Simulation summary

Crystal, Space group, Case, Functional, Remark, Result
zinc-blende InSb, F-43m, interstitial Pt, r2SCAN+rVV10, -, Bader charge of the Pt atom in charge state 0 -0.78 e
zinc-blende CdS, F-43m, Pt on Cd's site, r²SCAN, this charge state isn't settled, Bader charge of the Pt atom in charge state +1 0.45 e
stibnite antimony sulfide, Pnma, Pt_{i}, r2SCAN+rVV10, -, Bader charge of the Pt atom in charge state +4 0.31 e; Bader charge of the Pt atom in charge state 0 -0.19 e; Bader charge of the Pt atom in charge state -2 -0.47 e
MgZnSe2, P-4m2, "Pt on Zn's site, an ordered alloy", r2SCAN+rVV10, -, Bader charge of the Pt atom in charge state +2 0.17 e; Bader charge of the Pt atom in charge state 0 0.09 e; Bader charge of the Pt atom in charge state -1 -0.21 e; Bader charge of the Pt atom in charge state -2 -0.70 e